Simulation summary

the gas-phase reaction In(OiPr) → In(OH) + propene by transition-state theory on CCSD(T)//PBE0-D3(BJ) (remark: not checked against measurements) → log10 of the high-pressure rate constant in s⁻¹ (200 °C) -15.5, log10 of the high-pressure rate constant in s⁻¹ (300 °C) -10.4, log10 of the high-pressure rate constant in s⁻¹ (400 °C) -6.8
the gas-phase reaction PH2(hmds) → PH + SiMe3(NHSiMe3), hmds: bis(trimethylsilyl)amido by transition-state theory on ωB97M(2)//PBE0-D3(BJ) (remark: not checked against measurements; the products need a change of spin) → log10 of the high-pressure rate constant in s⁻¹ (200 °C) -11.9, log10 of the high-pressure rate constant in s⁻¹ (300 °C) -7.5, log10 of the high-pressure rate constant in s⁻¹ (400 °C) -4.3
the gas-phase reaction ZnHI → Zn + HI by transition-state theory on PBE0-D3(BJ) (remark: not checked against measurements) → log10 of the high-pressure rate constant in s⁻¹ (200 °C) -13.1, log10 of the high-pressure rate constant in s⁻¹ (300 °C) -8.3, log10 of the high-pressure rate constant in s⁻¹ (400 °C) -5.0
gas-phase reaction HfCpEt3 → HfCpHEt2 + C2H4 by transition-state theory on CCSD(T)//ωB97M-V (remark: not checked against measurements; the saddle lies below the separated products) → log10 of the high-pressure rate constant in s⁻¹ (200 °C) -0.9, log10 of the high-pressure rate constant in s⁻¹ (300 °C) 1.4, log10 of the high-pressure rate constant in s⁻¹ (400 °C) 3.0
the gas-phase reaction TiH(OiPr)3 → Ti(OiPr)2 + iPrOH by transition-state theory on ωB97M(2)//PBE0-D3(BJ) (remark: not checked against measurements; the saddle lies below the separated products; the program warned about an electronic state; the products need a change of spin) → log10 of the high-pressure rate constant in s⁻¹ (200 °C) -13.5, log10 of the high-pressure rate constant in s⁻¹ (300 °C) -8.8, log10 of the high-pressure rate constant in s⁻¹ (400 °C) -5.5
gas-phase reaction Ba(OEt)2 → Ba(OH)(OEt) + C2H4 by transition-state theory on ωB97M(2)//PBE0-D3(BJ) (remark: not checked against measurements) → log10 of the high-pressure rate constant in s⁻¹ (200 °C) -14.3, log10 of the high-pressure rate constant in s⁻¹ (300 °C) -9.4, log10 of the high-pressure rate constant in s⁻¹ (400 °C) -6.0
gas-phase reaction Hf(NiPr2)4 → HfH(NiPr2)3 + iPrN=CMe2 by transition-state theory on r2SCAN-D4//ωB97M-V (remark: not checked against measurements) → log10 of the high-pressure rate constant in s⁻¹ (200 °C) -4.8, log10 of the high-pressure rate constant in s⁻¹ (300 °C) -1.7, log10 of the high-pressure rate constant in s⁻¹ (400 °C) 0.4
the gas-phase reaction SbH2(OMe) → SbH + MeOH by transition-state theory on PBE0-D3(BJ) (remark: not checked against measurements; the products need a change of spin) → log10 of the high-pressure rate constant in s⁻¹ (200 °C) -7.6, log10 of the high-pressure rate constant in s⁻¹ (300 °C) -3.9, log10 of the high-pressure rate constant in s⁻¹ (400 °C) -1.3